Calculated properties

Al-doped m-ZrO2 (P21/c), 6.25 cat% Al, with 1.56% compensating O vacancies, polar-phase (001) in-plane lattice, ε_∥ = 0%, this phase in its lowest-energy epitaxial orientation, single quasirandom Zr30Al2O63 supercell | r2SCAN (remark: not checked against measurements) | pseudocubic short-axis length: 5.054 Å | intermediate axis length of the pseudocubic unit cell: 5.276 Å | long-axis lattice parameter of the pseudocubic cell: 5.308 Å
monoclinic ZrO2, space group P21/c, anion-doped with nitrogen (3.12% of anion sites) and containing 1.56% compensating oxygen vacancies, sharing the in-plane lattice of the polar phase's (111) film at 0% biaxial strain, in the orientation where its own energy is lowest, Zr32O61N2 computational cell | PBEsol (remark: not checked against measurements; the monoclinic phase is strongly distorted) | pseudocubic short-axis length: 5.091 Å | intermediate axis length of the pseudocubic unit cell: 5.183 Å | long-axis lattice parameter of the pseudocubic cell: 5.388 Å
Hf0.5Zr0.5O2, tetragonal, S.G. P42/nmc, cation sites 3.12% Al and 3.12% Ta, fully relaxed Hf15Zr15AlTaO64 supercell, one special quasi-random structure | r2SCAN+rVV10 (remark: not checked against measurements) | pseudocubic short-axis length: 5.055 Å | intermediate axis length of the pseudocubic unit cell: 5.057 Å | long-axis lattice parameter of the pseudocubic cell: 5.197 Å
P21/c ZrO2 co-doped with 3.12% Nb on the cation sublattice and 1.56% N on the anion sublattice, fully relaxed Zr31NbO63N supercell, one special quasi-random structure | r2SCAN (remark: not checked against measurements) | pseudocubic short-axis length: 5.149 Å | intermediate axis length of the pseudocubic unit cell: 5.217 Å | long-axis lattice parameter of the pseudocubic cell: 5.332 Å
Ti-doped polar orthorhombic ZrO2 (Pca2₁) with Ti on 6.25% of cation sites, polar-phase (001) in-plane lattice, ε_∥ = -1%, this phase in its lowest-energy epitaxial orientation, single quasirandom Zr30Ti2O64 supercell | r2SCAN (remark: not checked against measurements) | pseudocubic short-axis length: 5.002 Å | intermediate axis length of the pseudocubic unit cell: 5.110 Å | long-axis lattice parameter of the pseudocubic cell: 5.235 Å
Pca2₁ HfO2 with 3.12% Mg on cation sites, compensated by vacancies on 1.56% of O sites, polar-phase (111) in-plane lattice, ε_∥ = -3%, this phase in its lowest-energy epitaxial orientation, single quasirandom Hf31MgO63 supercell | r2SCAN (remark: not checked against measurements) | pseudocubic short-axis length: 4.984 Å | intermediate axis length of the pseudocubic unit cell: 5.024 Å | long-axis lattice parameter of the pseudocubic cell: 5.171 Å
Pca2₁ Hf0.5Zr0.5O2 with 6.25% Al on cation sites, compensated by vacancies on 1.56% of O sites, polar-phase (111) in-plane lattice, ε_∥ = +3%, this phase in its lowest-energy epitaxial orientation, single quasirandom Hf15Zr15Al2O63 supercell | r2SCAN (remark: not checked against measurements; the best-oriented polar phase is strongly distorted) | pseudocubic short-axis length: 5.093 Å | intermediate axis length of the pseudocubic unit cell: 5.137 Å | long-axis lattice parameter of the pseudocubic cell: 5.263 Å
Ce-doped polar orthorhombic HfO2 (Pca2₁) with Ce on 6.25% of cation sites, polar-phase (001) in-plane lattice, ε_∥ = 0%, this phase in its lowest-energy epitaxial orientation, single quasirandom Hf30Ce2O64 supercell | r2SCAN+rVV10 (remark: not checked against measurements) | pseudocubic short-axis length: 5.046 Å | intermediate axis length of the pseudocubic unit cell: 5.073 Å | long-axis lattice parameter of the pseudocubic cell: 5.252 Å